DFT (PBEsol) gives a Zn atom occupying an In lattice site (Zn_In) in rubidium sodium indium iodide (Rb2NaInI4) (P2/m) (sublattice concentration 1/4) a calculated largest Eg near the Fermi energy of 1.137 eV and a calculated energy of the lowest unoccupied state relative to the highest occupied state of 0.252 eV.
DFT (PBEsol) predicts that a neutral Cu-on-Pt antisite defect (Cu_Pt) (next to 10 Cu and 2 Pt) in intermetallic Pt3Cu5 (Cmmm) (supercell of 32 atoms, under platinum-rich conditions) has an E_form of 0.38 eV.
WC gives WCr5 (P-1) a calculated VBM–CBM gap of 0.00 eV.
HSEsol predicts that the (10-10) surface of MgYAl4 (P-3m1) (4.8 Å film) has an electron work function of 3.59 eV.
rev-vdW-DF2 gives PdGeS2Se (C2/m) an average volume per atom of 22.5 Å^3/atom.
r2SCAN+rVV10 gives a two-dimensional structure of Ge4SSe2Te (Pm) (layer number N = 1) an energy of cleavage of 0.45 J/m^2.
DFT (PBEsol) predicts that Ga substituting for Zn in Mg4NiZn (Fmmm) (1 in 4) has a substitution energy of -0.27 eV.
DFT (r2SCAN) predicts that yttrium rhodium silicide (Y3RhSi3) (P-1) has a D(E) averaged from about 0.4 eV below to about 0.4 eV above EF of 0.548 states/eV per atom.
hybrid DFT (HSE06) predicts that a neutral Hg vacancy (site 2 of 2) in Hg2Zn4S5Se (P3m1) (36-atom cell, from the pure elements) (remark: doubtful: it includes the strain energy of another functional's geometry) has an E_form of 3.23 eV.
DFT (r2SCAN) predicts that a (101)-cut slab of intermetallic VCr4Al (roughly 8 angstroms thick) (remark: doubtful) has a magnetic moment of 0.53 Bohr magnetons per atom.
r2SCAN+D3(BJ) gives Br substituting for O (site 2 of 2) in La3BiO6 (R-3) (1 in 24) a net spin magnetic moment per cell of 1 μ_B and a maximum local spin moment of 0.128 μ_B.
DFT (r2SCAN) gives a neutral vacant La site (Va_La) in Cu4LaAsP2 (P4/nmm) (32-atom supercell, referenced to the pure elements) an E_form of 3.79 eV.
DFT (PBEsol) predicts that the (100) surface plane of titanium iridium germanide (Ti2IrGe2) (P4/mnc) (6.4 Å thick) has a D(E) averaged from about 0.2 eV below to about 0.2 eV above EF of 0.687 states/eV per atom.
DFT (PBEsol) predicts that the (11-20) surface plane of hafnium vanadium carbide (HfV3C4) (R-3m) (4.5 Å thick) has a surface energy per unit area of 3.46 J/m^2.
BEEF-vdW gives the (100) surface of Mg5Zn4 (I4/mmm) (17.5 Å film) (remark: doubtful: it includes the strain energy of another functional's geometry) a surface energy per unit area of 0.73 J/m^2.
hybrid DFT (HSE06) gives calcium rhodium silicide (CaRhSi) (P4/nmm) a D(E) averaged from about 0.2 eV below to about 0.2 eV above EF of 0.355 states/eV per atom.